Calculated properties

monoclinic TiNbAu [P2₁/m, no. 11], 197Au Mössbauer parameters; r2SCAN; quadrupolar splitting for Au 1.49 mm/s; principal EFG component Vzz at the Au site 14.0 ×10²¹ V/m²; EFG asymmetry parameter η at the Au site 0.04
La8CoIrPt2 [P2/m], 193Ir Mössbauer spectrum; r2SCAN; quadrupolar splitting for Ir 4.07 mm/s; principal EFG component Vzz at the Ir site 25.1 ×10²¹ V/m²; EFG asymmetry parameter η at the Ir site 0.58
tetragonal SrMg₂Au₄ [I4/mmm, no. 139], 197Au Mössbauer parameters; r2SCAN; quadrupolar splitting for Au 1.77 mm/s; principal EFG component Vzz at the Au site 15.5 ×10²¹ V/m²; EFG asymmetry parameter η at the Au site 0.70
tetragonal ScRhIrSn [I4̄m2, no. 119], 193Ir Mössbauer parameters; r2SCAN; quadrupolar splitting for Ir 1.22 mm/s; principal EFG component Vzz at the Ir site 7.93 ×10²¹ V/m²; EFG asymmetry parameter η at the Ir site 0.00
orthorhombic LaAuIn [Pnma, no. 62], 197Au Mössbauer parameters; r2SCAN; quadrupolar splitting for Au 1.59 mm/s; principal EFG component Vzz at the Au site 14.7 ×10²¹ V/m²; EFG asymmetry parameter η at the Au site 0.34
tetragonal PdAg₄Au₄ [I4/mmm, no. 139], 197Au Mössbauer parameters; r2SCAN; quadrupolar splitting for Au -0.57 mm/s; principal EFG component Vzz at the Au site -5.25 ×10²¹ V/m²; EFG asymmetry parameter η at the Au site 0.42
monoclinic Ni₅IrGa₆ [C2/m, no. 12], 193Ir Mössbauer parameters; r2SCAN; quadrupolar splitting for Ir 0.17 mm/s; principal EFG component Vzz at the Ir site 1.09 ×10²¹ V/m²; EFG asymmetry parameter η at the Ir site 0.34
monoclinic Ba₂IrZn₂ [C2/m, no. 12], 193Ir Mössbauer parameters; r2SCAN; quadrupolar splitting for Ir 2.98 mm/s; principal EFG component Vzz at the Ir site 18.6 ×10²¹ V/m²; EFG asymmetry parameter η at the Ir site 0.51
NiAs-type IrSn, 193Ir Mössbauer parameters; r2SCAN; quadrupolar splitting for Ir -5.21 mm/s; principal EFG component Vzz at the Ir site -33.8 ×10²¹ V/m²; EFG asymmetry parameter η at the Ir site 0.00
tetragonal Mg₂IrAu [P4/mmm, no. 123], 193Ir Mössbauer parameters; r2SCAN; quadrupolar splitting for Ir 0.58 mm/s; principal EFG component Vzz at the Ir site 3.77 ×10²¹ V/m²; EFG asymmetry parameter η at the Ir site 0.00
hexagonal SrAu₂Sn [P6₃/mmc, no. 194], 197Au Mössbauer parameters; r2SCAN; quadrupolar splitting for Au 1.44 mm/s; principal EFG component Vzz at the Au site 13.6 ×10²¹ V/m²; EFG asymmetry parameter η at the Au site 0.00
orthorhombic Y₁₁Au₄Al₉ [Cmmm, no. 65], 197Au Mössbauer parameters; r2SCAN; quadrupolar splitting for Au 2.55 mm/s; principal EFG component Vzz at the Au site 23.4 ×10²¹ V/m²; EFG asymmetry parameter η at the Au site 0.40
orthorhombic Ca₂RhIr₂ [Immm, no. 71], 193Ir Mössbauer parameters; r2SCAN; quadrupolar splitting for Ir -2.73 mm/s; principal EFG component Vzz at the Ir site -17.6 ×10²¹ V/m²; EFG asymmetry parameter η at the Ir site 0.15
hexagonal Sc₃IrPd₂Sn₃ [P6̄2m, no. 189], 193Ir Mössbauer parameters; r2SCAN; quadrupolar splitting for Ir 4.08 mm/s; principal EFG component Vzz at the Ir site 26.5 ×10²¹ V/m²; EFG asymmetry parameter η at the Ir site 0.00
Y3Mg3IrPd2 [P-62m], 193Ir Mössbauer spectrum; r2SCAN; quadrupolar splitting for Ir 1.15 mm/s; principal EFG component Vzz at the Ir site 7.43 ×10²¹ V/m²; EFG asymmetry parameter η at the Ir site 0.00
tetragonal SrIrPdGa₂ [I4̄m2, no. 119], 193Ir Mössbauer parameters; r2SCAN; quadrupolar splitting for Ir 0.43 mm/s; principal EFG component Vzz at the Ir site 2.81 ×10²¹ V/m²; EFG asymmetry parameter η at the Ir site 0.00